Computed values

crystal; space group; case; theory; remark; result
a-SiO2 with a surface OH coverage of 4.1 per nm²; -; "tetrakis(dimethylamido)hafnium adsorbed on a full inhibitor layer of HCOOH (bound by HCOOH + OH* → CHO2* + H2O; 4.1 per nm²), lateral cell area: 1.45 nm²"; HSE06-D3(BJ)//r2SCAN+rVV10; "not checked against measurements; one patch of a glass that a learned potential made; the slab has a lower form"; molecular adsorption energy (negative if bound) -0.82 eV
YAG (Y3Al5O12); Ia-3d; Ti on Al's site, on the 16a site with 6 O neighbours at a mean 1.92 Å; DFT-HSE06; "less sure for a partly filled d or f shell; the carriers may be the host's own; a charge may not be stable; the host's gap may be too narrow; this method missed its lab check"; "charge-state transition level (1-/0) referenced to the VBM 6.13 eV; charge-state transition level (1-/0) under the CBM 0.16 eV"
Si0.5Ge0.5(100)-(2×1), one H per dimer atom, with 3.3 HF nm⁻² adsorbed; -; lateral cell area of 1.23 nm²; r2SCAN+rVV10; "a rebuilt layer, which a real surface needn't reach; one random arrangement of the alloy"; "mean Bader charge per added fluorine atom bonded to 1 Si -0.87 e; r(F-Si), average bond length for added F atoms bonded to 1 Si 1.590 angstrom"
amorphous Al2O3 with 7.2 OH per nm²; -; "tetrakis(dimethylamido)hafnium adsorbed on a full inhibitor layer of butylphosphonic acid (bound by BuPO3H2 + OH* → PC4H10O3* + H2O; 5.4 per nm²), 1.11 nm² cell"; transition-state theory on r2SCAN+rVV10; "not checked against measurements; one patch of a glass that a learned potential made; the reference layer relaxed to a lower form; the slab has a lower form; with estimated vibrations"; common logarithm of k_des in s⁻¹ for the molecularly adsorbed species leaving intact at 150 °C 12.5